When SnGeSi₂O₈ (P1) is calculated with MACE-MPA-0 (machine-learned potential), the cell volume per atom is 17.7 Å^3/atom.

We ran PET-OMat-S (machine-learned potential) on NbTa₃Se₈ (C2/m) and found that its isotropic shear modulus μ (Hill approximation) is 52.88 GPa, its E_VRH is 124.6 GPa, its highest Gamma-point phonon wavenumber of the calculated cell is 256.6 cm^-1, its Poisson's ratio (Hill) is 0.178, its vL (polycrystal) is 4.188 km/s and its transverse elastic wave velocity in the polycrystal is 2.620 km/s.

We ran DFT-PBE on ilmenite LiNbO₃(101̄1) surface (13.0 Å film) and found that its E_vac − E_VBM is 7.40 eV.

We ran DFT-r2SCAN on the P_Al× defect (next to 1 As and 3 P) in Ga₃Al₂PAs₄ (Cm) (30-atom cell) and found that its average outward displacement of the defect's nearest neighbors is 0.052 Å and its max. displacement of host atoms is 0.098 Å.